Computed values

At the r²SCAN+rVV10 level, EuLaBr₄ (C2/c) shows a magnetic polarization J of 0.44 T and a spin polarisation at the Fermi level of 3 %.

According to DFT-r2SCAN, Al₃RhMg₃Ge₂ (P-62m) has a PDOS(EF) of rhodium 4d orbitals per eV per atom of Rh of 0.23, a PDOS(EF) of aluminum 3p orbitals per eV per atom of Al of 0.41, a PDOS(EF) of germanium 4s orbitals per eV per atom of Ge of 0.032 and a PDOS(EF) of germanium 4p orbitals per eV per atom of Ge of 0.71.

At the DFT-r2SCAN level, YSm₂Rb₃O₆ (C2/m) shows a principal component of the electric field gradient at the yttrium site of 7.80 ×10²¹ V/m² and a ηQ(Y) of 0.00.

According to DFT-r2SCAN, C32H36N2O4S2 (P-1) has a bandgap (r2SCAN, SOC not included) of 2.16 eV.

At the DFT-r2SCAN level, Tm2Mo2C3 (C2/m) shows a C46 of 10.6 GPa.

According to DFT-r2SCAN, PdNd₂BaO₅ (P4/mbm) has a me* (DOS) of 9.0 m0, an effective conduction band density of states (300 K) of 6.7e+20 cm⁻³, an energy separation between the two lowest conduction bands of 0.00 eV, a mh of 3.9 m0, a hole density-of-states effective mass of 10 m0 and a VB effective density of states at 300 K of 8.3e+20 cm⁻³.

According to DFT-r2SCAN, Pd₃Zr₂ (I4/mmm) has a maximum ρλ over the transport axes of 19.0 ×10⁻¹⁶ Ω m².

According to r²SCAN + spin-orbit coupling, Sn₄RhFeCa₂ (Amm2) has a magnetocrystalline anisotropy energy per unit volume of 0.16 MJ/m³, a MCA energy of 0.18 meV per magnetic atom and a spin part of the magnetisation of 0.15 T.